Simulation summary

crystal & case & method & remark & ΔE$_{rxn}$ (species adsorbed separately) [eV] \\
\hline
reaction dmpd* → CH3C(CH2)CHC(CH2)CH2* + H* on Ru(10-15) & dmpd: 2,4-dimethylpentadienyl & RPBE//rev-vdW-DF2 & not checked against measurements & 0.08 \\
reaction MoCp2Cl2* + Al* → MoCp2Cl* + AlCl* on Mo(110) & - & optB88-vdW//rev-vdW-DF2 & this method puts whole depositions too far uphill & -2.79 \\